Formula & Symmetry & Case & Theory & Remark & Result \\
\hline
the reaction cyclo[CH2CHCHCHCHCHCHCH]* → cyclo[CCHCH2CHCHCHCHCH]* + H* on Al-terminated θ-CuAl2(001) & - & - & RPBE//rev-vdW-DF2 & not checked against measurements & reaction energy at infinite separation of the adsorbed species 0.46 eV \\
β-Si$_3$N$_4$(0001) terminated with 6.0 NH$_2$ and 6.0 NH groups per nm² & - & reaction N-H* + Si2Cl6 → N-Si(SiCl3)Cl2* + HCl (first ligand exchange; SiCl3 = trichlorosilyl), 1.50 nm² cell & rev-vdW-DF2//r2SCAN+rVV10 & r2SCAN+rVV10 missed its lab check on barriers & E$_a$ (relative to the adsorbed state) 0.65 eV; E$_{TS}$ − E(separated reactants) -0.03 eV \\
tetragonal (P42/nmc) ZrO2 with Al on 12.5% of the cation sites, Ge on 6.25% of the cation sites and compensating vacancies on 3.12% of the O sites & - & stress-free, one quasi-random Zr26Al4Ge2O62 cell & DFT-LDA & the same calculation in r2SCAN+rVV10 missed its lab check; the tetragonal cell is distorted, and is tetragonal only on average & mean static dielectric constant at fixed strain 27.1; smallest principal value of ε$_r$^S (static) 21.9; intermediate principal static dielectric constant at constant strain 26.1; greatest principal value of the static relative permittivity tensor at zero strain change 33.3 \\
process MoHF$_5$(g) + e⁻ → MoHF$_4$⁺(g, rearranged) + F(g) + 2e⁻ & - & - & ωB97M-V//ωB97X-D3(BJ) & not checked against measurements; spin-contaminated; lacks the spin-orbit correction & minimum energy thermochemically required for the reaction at 0 K 12.52 eV \\
vapor-phase ligand metathesis of SnCl$_4$ with BH$_3$ giving SnHCl$_3$ and BH$_2$Cl & - & - & CCSD(T)//ωB97X-D3(BJ) & not checked against measurements & ΔH of reaction at 298 K -26.5 kJ/mol \\
RuB & P-6m2 & - & RPBE//rev-vdW-DF2 & not checked against measurements & E$_f$ -0.3 eV/atom \\
the Rh vacancy on Rh/Si-terminated MnP-type RhSi(010) & - & ideal cut & PBEsol + transition-state theory with r2SCAN vibrations & the same calculation in r2SCAN missed its lab check on pure metals' adatoms; a lower path may exist & log10 of the single-defect diffusivity transverse to [100] in cm² s⁻¹ at 300 °C -25.2; log10 of the surface diffusion coefficient for mass transport times layer thickness, δD_s in cm³/s, at 100 °C across [100] for the stoichiometric crystal -57.3; log10 of the surface diffusion coefficient for mass transport times layer thickness, δD_s in cm³/s, at 300 °C across [100] for the stoichiometric crystal -39.9; log10 of the surface diffusion coefficient for mass transport times layer thickness, δD_s in cm³/s, at 400 °C across [100] for the stoichiometric crystal -35.1 \\
elementary step SiCl$_3$CH$_3$* + * → SiCl$_2$CH$_3$* + Cl* on TaSi$_2$(10$\bar{1}$2) with Si termination & - & - & RPBE//rev-vdW-DF2 & not checked against measurements & reaction energy at infinite separation of the adsorbed species -0.28 eV \\
pristine Cu(100) & - & ordered monolayer of the phosphonic acid C8H19O3P (R-PO(OH)2 → RPO3H* + ½ H2, R = octyl), 3.94 molecules per nm², 1 per cell & rev-vdW-DF2 & not checked against measurements & SAM formation energy per molecule vs the unfunctionalized surface and gas-phase precursor (negative if exothermic) -2.18 eV; energy change per unit area on reaction of the gas with the uncoated surface (negative if energy is released) -8.6 eV/nm²; work function of the surface without the monolayer 4.86 eV \\
Y substituting for Hf paired with an O vacancy at the 180° domain wall on (010) in polar orthorhombic (Pca2₁) Hf$_{0.5}$Zr$_{0.5}$O$_2$ & - & with the tetragonal pattern kept and the polar layers in register, cations ordered in planes that alternate along c, charge +1, defect at (0, 0, 0) and (0.25, -0.25, 0.25) of the non-polar parent's cell, 3-fold O site, one defect per 53 Å² of wall & r2SCAN+rVV10 & - & distance from Y to its nearest bonded neighbor at the lowest-energy domain-wall site 2.14 Å; QTAIM (Bader) net charge of Y at its lowest-energy position at the domain wall 2.24 e; shortest yttrium bond in the energetically preferred domain 2.12 Å; Bader charge on Y in the energetically favored domain 2.22 e \\
the gas-phase reaction AsH2(NiPr2) → AsH + HNiPr2 & - & - & r2SCAN-D4//PBE0-D3(BJ) & not checked against measurements; the products need a change of spin & enthalpy of activation, ΔH‡, at T = 298 K for one step 156.2 kJ/mol \\
clean TiN(100) & - & N atom (bonded to 2 C and Si, and to Ti of the surface) of intact adsorbed trimethyl(pyrrolidino)silane, coverage 0.86 per nm² & r2SCAN+rVV10 & - & shortest N–C bond 1.49 Å; largest bonded N–C distance 1.50 Å; bond length d(N-Si) 1.78 Å; N(adsorbate)-Ti(surface) bond distance 2.62 Å; height relative to the topmost heavy atom of the surface before adsorption 2.5 Å \\